Within PBEsol, single-layer NbOI2 with the NbOI2 structure (ε_halogen-bridged = +2%, other axis fixed, relaxed from a polar start) (remark: the same calculation in r2SCAN+rVV10 missed its lab check) is found to have a chain-axis polar displacement of the metal ions of 0.032 Å.
Within PBEsol, 1L-TaOCl2 in the NbOI2-type phase (optimized after seeding polar displacements) (remark: the same calculation in r2SCAN+rVV10 missed its lab check; it has no polar well) is found to have a chain-axis polar displacement of the metal ions of 0.000 Å.